Mg2SbCl (space group R3m, #160) by GGA-PBEsol => electron effective mass m* 0.29 m_0
TlO4Cl (space group F-43m, #216), +1.5% isotropic strain within the (110) plane by DFT-LDA (remark: doubtful) => electron effective mass m* 0.73 m_0
Ga5PAs3Sb (space group Cm, #8) by revPBE => electron effective mass m* 0.04 m_0
Mg3Hf2O7 (space group Cmc2_1, #36), (001) biaxial strain, ε∥ = +4.5%, ε⊥ = 0 by GGA-PBEsol => electron effective mass m* 0.37 m_0
ZrPtS4 (space group P2/m, #10) by rev-vdW-DF2 => electron effective mass m* 0.43 m_0
ScInN2 (space group C2/m), +1.6% uniaxial strain along [001], other dimensions held by DFT-LDA => electron effective mass m* 0.14 m_0
CuScNF (space group P3m1, #156) by WC => electron effective mass m* 0.56 m_0
Sc2InAlN4 (space group P2/m, #10), uniaxially strained by +0.75% along [001] by DFT-LDA => electron effective mass m* 0.50 m_0
HfSi2O6 (space group C222), +1.2% shear strain between [100] and [001] by GGA-PBEsol => electron effective mass m* 0.57 m_0
Pb3Ti2O7 (space group I4/mmm, #139), at the lattice parameters of Pb3Zr2O7 by GGA-PBEsol => electron effective mass m* 0.83 m_0
ordered Ge0.5Si0.5C (space group P-6m2, #187), uniaxially strained by +0.5% along [0001] by vdW-DF-cx => electron effective mass m* 0.39 m_0
ZrO2 (space group P4_2/nmc, #137), uniaxially strained by +0.5% along [001] by GGA-PBE => electron effective mass m* 0.81 m_0
Li2TaNbS6 (space group R3) by GGA-PBE => electron effective mass m* 0.54 m_0
B2NP (space group C2/m, #12) by r²SCAN => electron effective mass m* 0.25 m_0
WMo3S3Se5 (space group P3m1), +3% biaxial strain in the (0001) plane by PBE+D3(BJ) => electron effective mass m* 0.66 m_0
Sn2Pt2S7Se (space group P3m1, #156) by GLLB-SC => electron effective mass m* 0.39 m_0
BaSnP2O8 (space group C2/m), +2.4% uniaxial strain along [001], other dimensions held by DFT-LDA => electron effective mass m* 0.63 m_0
HfZr2TiO8 (space group C222, #21), +1% isotropic strain within the (001) plane by r²SCAN => electron effective mass m* 0.97 m_0
Mg2Cd2Te3Se (space group C2, #5), (001) biaxial strain, ε∥ = -1.5%, ε⊥ = 0 by GGA-PBEsol => electron effective mass m* 0.13 m_0
HfTiO4 (space group I-4m2), +0.5% biaxial strain in the (110) plane by RPBE (remark: doubtful) => electron effective mass m* 0.85 m_0
TaNbO5 (space group Pm, #6), uniaxially strained by -0.75% along [100] by GLLB-SC (remark: doubtful) => electron effective mass m* 0.73 m_0
Sc2Sb2S3Se3 (space group R3m), at 1 GPa by r²SCAN => electron effective mass m* 0.83 m_0
PbCdO2 (space group P4mm, #99) by rev-vdW-DF2 (remark: doubtful) => electron effective mass m* 0.70 m_0
NbVWO8 (space group Cm, #8) by r²SCAN => electron effective mass m* 0.82 m_0